Calculated properties

hexagonal CoLa₂Si₃ in P6/mmm, hexagonal by r2SCAN meta-GGA → 5d-projected electron count per La site in the occupied bands 2.2, band center ε_5d − E_F of occupied La states -2.36 eV, 4f-projected electron count per La site in the occupied bands 0.2, band center ε_4f − E_F of occupied La states -1.63 eV, 3d-projected electron count per Co site in the occupied bands 7.9, band center ε_3d − E_F of occupied Co states -1.64 eV
monoclinic GaLaGe₂O₇ in P2₁/c, monoclinic by r2SCAN meta-GGA → 4p-projected electron count per Ga site in the occupied bands 0.7, gallium 4p band centre (filled states only, valence band top at zero) -3.61 eV, 4s-projected electron count per Ge site in the occupied bands 0.6, germanium 4s band centre (filled states only, valence band top at zero) -7.04 eV, 4p-projected electron count per Ge site in the occupied bands 1.0, germanium 4p band centre (filled states only, valence band top at zero) -3.87 eV
BaCu5ZnP2 in P4/mmm by r2SCAN meta-GGA → 3p-projected electron count per P site in the occupied bands 4.5, band center ε_3p − E_F of occupied P states -3.60 eV
monoclinic Mo₂BaTeO₉ in P2₁, monoclinic by r2SCAN meta-GGA → 5p-projected electron count per Te site in the occupied bands 1.8, tellurium 5p band centre (filled states only, valence band top at zero) -3.73 eV, 2p-projected electron count per O site in the occupied bands 4.8, oxygen 2p band centre (filled states only, valence band top at zero) -2.25 eV
triclinic C₂₈H₃₀MnN₄O₈ in P1̄, triclinic by r2SCAN+rVV10 → 2p-projected electron count per N site in the occupied bands 3.7, nitrogen 2p band centre (filled states only, valence band top at zero) -6.37 eV, 1s-projected electron count per H site in the occupied bands 0.6, hydrogen 1s band centre (filled states only, valence band top at zero) -7.49 eV, 3d-projected electron count per Mn site in the occupied bands 5.2, manganese 3d band centre (filled states only, valence band top at zero) -1.82 eV
TbZn2PN4 in I-42m by r2SCAN meta-GGA → 2p-projected electron count per N site in the occupied bands 4.5, nitrogen 2p band centre (filled states only, valence band top at zero) -3.54 eV
rhombohedral In₂Au₉La in R3̄m, rhombohedral by r2SCAN meta-GGA → 5s-projected electron count per In site in the occupied bands 1.5, band center ε_5s − E_F of occupied In states -4.93 eV, 5p-projected electron count per In site in the occupied bands 2.1, band center ε_5p − E_F of occupied In states -3.60 eV
triclinic C₁₅H₁₃ClNO₂PSe in P1̄, triclinic by r2SCAN+rVV10 → 3p-projected electron count per Cl site in the occupied bands 5.1, chlorine 3p band centre (filled states only, valence band top at zero) -2.55 eV
tetragonal Pt₂PdCa₅ in I4/mcm, tetragonal by r2SCAN meta-GGA → 4d-projected electron count per Pd site in the occupied bands 9.7, band center ε_4d − E_F of occupied Pd states -2.53 eV, 5d-projected electron count per Pt site in the occupied bands 9.5, band center ε_5d − E_F of occupied Pt states -3.10 eV
triclinic RuAu₂F₈ in P1̄, triclinic by r2SCAN+rVV10 → 5d-projected electron count per Au site in the occupied bands 9.2, band center ε_5d − E_F of occupied Au states -3.13 eV, 4d-projected electron count per Ru site in the occupied bands 5.3, band center ε_4d − E_F of occupied Ru states -5.23 eV, 2p-projected electron count per F site in the occupied bands 5.5, band center ε_2p − E_F of occupied F states -4.84 eV
orthorhombic AuLaSi₂ in Cmcm, orthorhombic by r2SCAN meta-GGA → 5d-projected electron count per La site in the occupied bands 2.2, band center ε_5d − E_F of occupied La states -2.84 eV, 4f-projected electron count per La site in the occupied bands 0.2, band center ε_4f − E_F of occupied La states -1.92 eV, 5d-projected electron count per Au site in the occupied bands 9.4, band center ε_5d − E_F of occupied Au states -6.23 eV
orthorhombic Bi₃Nb₁₂Ta in Pmmm, orthorhombic by r2SCAN meta-GGA → 5d-projected electron count per Ta site in the occupied bands 3.8, band center ε_5d − E_F of occupied Ta states -1.90 eV, 4d-projected electron count per Nb site in the occupied bands 4.3, band center ε_4d − E_F of occupied Nb states -1.89 eV, 6s-projected electron count per Bi site in the occupied bands 1.5, band center ε_6s − E_F of occupied Bi states -12.19 eV